HSE06 (partly with r2SCAN force constants) + T-matrix and Boltzmann transport predicts that Ir on Ge's site in zinc-blende GeSi (space group F-43m) (ordered model, neutral, 1 unpaired electron) (remark: the same calculation in r2SCAN missed its lab check; leaves out scattering by the defect's spin or reorientation; from a small supercell, whose images affect the defect strongly; the real, disordered material conducts heat much less well) has a threshold defect concentration (10% decrease in lattice thermal conductivity κ$_{lat}$, 300 K) of 5.7e+17 per cm³ and a threshold defect concentration (50% decrease in lattice thermal conductivity κ$_{lat}$, 300 K) of 1.4e+19 per cm³.
PBEsol (partly with r2SCAN force constants) + T-matrix and Boltzmann transport gives interstitial Zn in zinc-blende GaAs (space group F-43m) (charge +1, 1 unpaired electron, no free-carrier scattering) (remark: the same calculation in r2SCAN missed its lab check on dopants that give free carriers; the defect's scattering is probably a little low; leaves out scattering by the defect's spin or reorientation; from a small supercell, whose images affect the defect strongly) a threshold defect concentration (10% decrease in lattice thermal conductivity κ$_{lat}$, 300 K) of 1e+19 per cm³ and a threshold defect concentration (50% decrease in lattice thermal conductivity κ$_{lat}$, 300 K) of 1.9e+20 per cm³.
r2SCAN + T-matrix and Boltzmann transport gives interstitial Co (Co$_\text{i}$) in α-Al$_{2}$O$_{3}$ (charge +1, 2 unpaired electrons, no free-carrier scattering, averaged over directions) (remark: this method missed its lab check on dopants that give free carriers; the defect's scattering is probably a little low; leaves out scattering by the defect's spin or reorientation) a threshold defect concentration (10% decrease in lattice thermal conductivity κ$_{lat}$, 300 K) of 2.9e+19 per cm³ and a threshold defect concentration (50% decrease in lattice thermal conductivity κ$_{lat}$, 300 K) of 5e+20 per cm³.
PBEsol (partly with r2SCAN force constants) + T-matrix and Boltzmann transport predicts that In on C's site in 3C-SiC (space group F-43m) (charge +1, 2 unpaired electrons, no free-carrier scattering) (remark: the same calculation in r2SCAN missed its lab check on dopants that give free carriers; the defect's scattering is probably a little low; leaves out scattering by the defect's spin or reorientation; may not be converged in the phonon mesh; rough, as its electronic state depends on the k-points) has a threshold defect concentration (10% decrease in lattice thermal conductivity κ$_{lat}$, 300 K) of 1.5e+18 per cm³ and a threshold defect concentration (50% decrease in lattice thermal conductivity κ$_{lat}$, 300 K) of 2.5e+19 per cm³.